Computed values

Crystal; Case; Theory; Remark; ²⁵Mg Fermi contact term a_iso [MHz]; ²⁵Mg axial hyperfine parameter b (A∥ = a + 2b) [MHz]
rock salt magnesia; nickel-for-magnesium substitution, charge 0, spin 1, about Oh symmetry, nucleus: Mg with 6 O at 2.10 Å, 4.21 Å from the atom with the most spin, mean of 6 alike; PBEsol on HSE06 geometries; the isotropic part lacks core polarization; -1.27; -0.18